{"compound": "trigonal In2CuAg2Ni", "space_group": "P3m1", "system": "biaxially strained by -4.5% in the (0001) plane", "method": "r²SCAN", "mean atomic volume [Å³/atom]": 16.0}